Calculated properties

* gas-phase ion-pair formation e⁻ + La(NH2)(OEt)2 → La(NH2)(OEt)⁺ + OEt⁻ + e⁻: B2GP-PLYP-D3(BJ)//ωB97X-D3(BJ) (remark: not checked against measurements) thermochemical onset at 0 K 7.85 eV
* gas-phase dissociative ionization e⁻ + IrCp(vtms) → IrCp + SiMe3(vinyl)⁺ + 2 e⁻, vtms: vinyltrimethylsilane: B2GP-PLYP-D3(BJ)//ωB97X-D3(BJ) (remark: not checked against measurements) thermochemical onset at 0 K 12.90 eV
* gas-phase dissociative ionization e⁻ + TeMe(NHtBu) → TeMe⁺ + NHtBu + 2 e⁻: ωB97M-V//ωB97X-D3(BJ) (remark: not checked against measurements) thermochemical onset at 0 K 10.36 eV
* gas-phase dissociative electron attachment e⁻ + Te(NH2)(NHtBu) → Te(NH2)⁻ + NHtBu: ωB97M-V//ωB97X-D3(BJ) (remark: not checked against measurements) thermochemical onset at 0 K 0.58 eV
* gas-phase negative ion formation via e⁻ + WCl4Br → WCl4 + Br⁻: CCSD(T)//ωB97X-D3(BJ) (remark: not checked against measurements; some of this molecule's thresholds have a large triples correction) thermochemical onset at 0 K -1.15 eV
* the gas-phase dissociative ionization e⁻ + SePh2 → SePh + Ph⁺ + 2 e⁻: ωB97M-V//ωB97X-D3(BJ) (remark: not checked against measurements) thermochemical onset at 0 K 11.12 eV
* the gas-phase dissociative ionization e⁻ + Hf(NMe2)2(OiPr) → Hf(NMe2)(OiPr) + NMe2⁺ (rearranged) + 2 e⁻: ωB97M-V//ωB97X-D3(BJ) (remark: not checked against measurements) thermochemical onset at 0 K 9.39 eV
* the gas-phase ion-pair formation e⁻ + PdCpH → PdCp⁺ + H⁻ + e⁻: CCSD(T)//ωB97X-D3(BJ) (remark: not checked against measurements) thermochemical onset at 0 K 8.79 eV
* gas-phase dissociative ionization e⁻ + Zr(OMe)4(OMe2) → Zr(OMe)3(OMe2)⁺ + OCH3 + 2 e⁻: r2SCAN-D4//ωB97X-D3(BJ) (remark: not checked against measurements) thermochemical onset at 0 K 8.89 eV
* gas-phase dissociative ionization e⁻ + SbCl3(NHMe2) → SbCl2(NHMe2) + Cl⁺ + 2 e⁻: CCSD(T)//ωB97X-D3(BJ) (remark: not checked against measurements) thermochemical onset at 0 K 16.41 eV
* the gas-phase ion-pair formation e⁻ + SbH2(NiPr2) → SbH2⁻ + NiPr2⁺ (rearranged) + e⁻: r2SCAN-D4//ωB97X-D3(BJ) (remark: not checked against measurements) thermochemical onset at 0 K 5.17 eV
* gas-phase electron-impact dipolar dissociation of WF6(C4H8O) to WF6⁻ + C4H8O⁺ + e⁻, thf: tetrahydrofuran: PBE0-D3(BJ)//ωB97X-D3(BJ) (remark: not checked against measurements) thermochemical onset at 0 K 6.26 eV
* the gas-phase ion-pair formation e⁻ + SiCl3(hmds) → SiCl3⁻ + hmds⁺ (rearranged) + e⁻, hmds: bis(trimethylsilyl)amido: r2SCAN-D4//ωB97X-D3(BJ) (remark: not checked against measurements) thermochemical onset at 0 K 7.50 eV
* gas-phase ion-pair formation e⁻ + Co(CO)2(NO)(SMe2) → Co(CO)2(NO)⁻ + Me2S⁺ + e⁻: r2SCAN-D4//ωB97X-D3(BJ) (remark: not checked against measurements) thermochemical onset at 0 K 7.73 eV
* gas-phase ion-pair formation e⁻ + Mg(SiMe3)2 → Mg(SiMe3)⁺ + SiMe3⁻ + e⁻: B2GP-PLYP-D3(BJ)//ωB97X-D3(BJ) (remark: not checked against measurements) thermochemical onset at 0 K 7.19 eV
* gas-phase dissociative ionization e⁻ + Co(CO)2(NO)(SMe2) → Co(CO)2(SMe2) + NO⁺ + 2 e⁻: ωB97M-V//ωB97X-D3(BJ) (remark: not checked against measurements; spin-contaminated) thermochemical onset at 0 K 11.03 eV
* gas-phase dissociative ionization e⁻ + Ir(iPr-amd)(C2H4) → Ir(iPr-amd) + C2H4⁺ + 2 e⁻, iPr-amd: N,N'-diisopropylacetamidinato: ωB97M-V//ωB97X-D3(BJ) (remark: not checked against measurements) thermochemical onset at 0 K 12.77 eV
* gas-phase dissociative electron attachment e⁻ + GeH3(hmds) → GeH2(hmds) + H⁻, hmds: bis(trimethylsilyl)amido: PBE0-D3(BJ)//ωB97X-D3(BJ) (remark: not checked against measurements) thermochemical onset at 0 K 2.74 eV
* the gas-phase ion-pair formation e⁻ + CoMe(CO)3 → Co(CO)3⁺ + CH3⁻ + e⁻: CCSD(T)//ωB97X-D3(BJ) (remark: not checked against measurements; some of this molecule's thresholds have a large triples correction; a ground state's spin is unsure) thermochemical onset at 0 K 9.39 eV
* gas-phase ion-pair formation e⁻ + SiI(NMe2)2 → SiI(NMe2)⁻ + NMe2⁺ (rearranged) + e⁻: r2SCAN-D4//ωB97X-D3(BJ) (remark: not checked against measurements) thermochemical onset at 0 K 7.21 eV
* gas-phase dissociative ionization e⁻ + Se(NEt2)(OH) → Se(NEt2)⁺ + OH + 2 e⁻: PBE0-D3(BJ)//ωB97X-D3(BJ) (remark: not checked against measurements) thermochemical onset at 0 K 9.99 eV
* the gas-phase dissociative electron attachment e⁻ + RhCp(CO)(NCMe) → RhCp(NCMe)⁻ + CO, NCMe: acetonitrile: ωB97M-V//ωB97X-D3(BJ) (remark: not checked against measurements) thermochemical onset at 0 K 0.46 eV
* gas-phase dissociative ionization e⁻ + Hf(OMe)4(OMe2) → Hf(OMe)4⁺ + Me2O + 2 e⁻: PBE0-D3(BJ)//ωB97X-D3(BJ) (remark: not checked against measurements) thermochemical onset at 0 K 9.33 eV
* the gas-phase dissociative electron attachment e⁻ + SbMe2(OSiMe3) → SbMe(OSiMe3) + CH3⁻: r2SCAN-D4//ωB97X-D3(BJ) (remark: not checked against measurements) thermochemical onset at 0 K 2.44 eV
* gas-phase dissociative ionization e⁻ + BH(tBu)2 → BH(tBu)⁺ (rearranged) + tBu + 2 e⁻: r2SCAN-D4//ωB97X-D3(BJ) (remark: not checked against measurements) thermochemical onset at 0 K 9.28 eV
* the gas-phase dissociative ionization e⁻ + Si(SiMe3)Cl3 → SiCl3⁺ + SiMe3 + 2 e⁻: CCSD(T)//ωB97X-D3(BJ) (remark: not checked against measurements) thermochemical onset at 0 K 11.45 eV
* gas-phase dissociative electron attachment e⁻ + VO(OEt)3 → V(OEt)3⁻ + O: PBE0-D3(BJ)//ωB97X-D3(BJ) (remark: not checked against measurements) thermochemical onset at 0 K 5.11 eV
* gas-phase dissociative electron attachment e⁻ + Co(acac)(CO) → Co(acac)⁻ + CO, acac: acetylacetonato: r2SCAN-D4//ωB97X-D3(BJ) (remark: not checked against measurements) thermochemical onset at 0 K 1.74 eV
* gas-phase dissociative ionization e⁻ + Co(vtms)(CO)(NO) → Co(vtms)(NO)⁺ + CO + 2 e⁻, vtms: vinyltrimethylsilane: ωB97M-V//ωB97X-D3(BJ) (remark: not checked against measurements; far from the other functionals; spin-contaminated; a ground state's spin is unsure) thermochemical onset at 0 K 7.57 eV
* gas-phase ion-pair formation e⁻ + NbHEt4 → NbEt4⁺ (rearranged) + H⁻ + e⁻: PBE0-D3(BJ)//ωB97X-D3(BJ) (remark: not checked against measurements) thermochemical onset at 0 K 7.30 eV
* electron-impact ionization of gaseous NbCl5(thf) releasing the atomic ion Cl⁺ and leaving neutral NbCl4(thf), with 2 outgoing electrons, thf: tetrahydrofuran: ωB97M-V//ωB97X-D3(BJ) (remark: not checked against measurements) thermochemical onset at 0 K 15.70 eV
* gas-phase dissociative electron attachment e⁻ + Te(NH2)(NEt2) → Te(NH2)⁻ + NEt2: ωB97M-V//ωB97X-D3(BJ) (remark: not checked against measurements) thermochemical onset at 0 K 0.24 eV